First-principles data

formula	space group	case	theory	remark	theoretical E$_g$ [eV]
Al$_2$Cd$_3$ZnBa$_2$Si$_2$	C2, monoclinic	-	HSE	-	0.00
YbCd2Sb2	P-3m1	-	HSE	doubtful	0.57
AlBP$_2$	P$\bar{4}$m2, tetragonal	at a pressure of 8 GPa	GGA-PBEsol	-	0.27
Zn2HfO4	C2/m	-0.5% biaxial strain in the (010) plane	DD-RSH-CAM+SOC	-	6.19
AlGaSe$_2$	Pnma, orthorhombic	-	r²SCAN	-	1.52
Ag$_8$Mo	I4/mmm, tetragonal	-	PBEsol+DMFT	-	0.00
CuRb$_2$Sc$_3$O$_6$	C2/m, monoclinic	-	HSE	-	4.21
YCd$_2$PO$_6$	R$\bar{3}$, rhombohedral	-	HSE	-	3.62